Calculated properties

SnCuPdSc (No. 216) by DFT (r2SCAN) => energy of formation -0.64 eV/atom
ZnCu2GeTeSe3 (Cm) by DFT (LDA) (remark: doubtful: it includes the strain energy of another functional's geometry) => energy of formation -0.27 eV/atom
Ga₅P₂Sb₃ (No. 160) by rev-vdW-DF2 (remark: doubtful: it includes the strain energy of another functional's geometry) => energy of formation -0.16 eV/atom
Rb₄OBrI (No. 107) by optB88-vdW => energy of formation -1.79 eV/atom
YInSc₂N₄ (No. 10) by DFT (PBEsol) => energy of formation -1.43 eV/atom
ScHfCu2 (I4/mmm) by vdW-DF3-opt2 => energy of formation -0.20 eV/atom
Al₂In₂SbAs₃ (No. 8) by PET-OMat-S+D3(BJ) (machine-learned potential) => energy of formation -0.21 eV/atom
Al₂GaAs₂Sb (No. 8) by DFT (PBEsol) => energy of formation -0.28 eV/atom
Cs2TeO4 (I4/mmm) by hybrid DFT (HSE06) => energy of formation -1.31 eV/atom
GaZnY₂ (No. 123) by MACE-MPA-0 (machine-learned potential) => energy of formation -0.50 eV/atom
LaGa3Al (I4mm) by DFT (r2SCAN) => energy of formation -0.53 eV/atom
Th₃As₄ (No. 166) by DFT (PBEsol) => energy of formation -1.04 eV/atom
ZnRhRuZr (No. 47) by rev-vdW-DF2 => energy of formation -0.55 eV/atom
NiIrCaSi₂ (No. 119) by vdW-DF2 => energy of formation -0.70 eV/atom
Al₄Rh₂Ru (No. 65) by DFT (r2SCAN) => energy of formation -0.85 eV/atom
BiYK₂S₄ (No. 10) by hybrid DFT (HSE06) => energy of formation -1.45 eV/atom
ZnHgCdTe₃ (No. 44) by DFT (r2SCAN) => energy of formation -0.43 eV/atom
YLaO₂H₂ (No. 115), 2/2 superlattice by DFT (r2SCAN) => energy of formation -2.43 eV/atom
Ni₇Au (No. 225) by PET-OMat-S (machine-learned potential) => energy of formation 0.08 eV/atom
Ti3MoCN (Imm2) by DFT (PBEsol) => energy of formation -0.90 eV/atom
CsLaTi2O6 (C2/m) by SevenNet-0 (machine-learned potential) => energy of formation -3.01 eV/atom
Pt₂Hf₂Se₇Te (No. 156) by r2SCAN+rVV10 => energy of formation -0.97 eV/atom
In3AlAsSb3 (Cm) by r2SCAN+SOC (remark: doubtful: it includes the strain energy of another functional's geometry) => energy of formation -0.28 eV/atom
Pt4AgTiCu4 (Pmmm) by MS-PBEl (remark: doubtful: it includes the strain energy of another functional's geometry) => energy of formation -0.35 eV/atom